Crystal  Space group  Functional  Result
Ge2IrTi6  P-62m  DFT-r2SCAN  nearest neighbours (Ti–Ir) 2.51 Å; nearest neighbours (Ti–Ge) 2.69 Å
As3P2TeY6  C2/m  DFT-r2SCAN  nearest neighbours (Y–As) 2.81 Å; nearest neighbours (Y–P) 2.85 Å; nearest neighbours (Y–Te) 3.03 Å
Ag6Al4Ba  P-6m2  DFT-r2SCAN  nearest neighbours (Ag–Al) 2.63 Å; nearest neighbours (Ba–Ag) 3.48 Å
Au3RhSn6  P2_1/c  DFT-r2SCAN  nearest neighbours (Rh–Sn) 2.65 Å; nearest neighbours (Au–Sn) 2.75 Å
CaIr2SiAs  P4/nmm  DFT-r2SCAN  nearest neighbours (Ir–Si) 2.37 Å; nearest neighbours (Ir–As) 2.45 Å; nearest neighbours (Ca–As) 3.18 Å
AgCoS2  R-3m  DFT-r2SCAN  nearest neighbours (Co–S) 2.25 Å; nearest neighbours (Ag–S) 2.38 Å
CuMg14VO16  Pmmm  r²SCAN+U  nearest neighbours (Mg–O) 2.03 Å; nearest neighbours (Cu–O) 2.09 Å; nearest neighbours (V–O) 2.09 Å
SrPdO3  P63mc  DFT-r2SCAN  nearest neighbours (Pd–O) 1.99 Å; nearest neighbours (Sr–O) 2.58 Å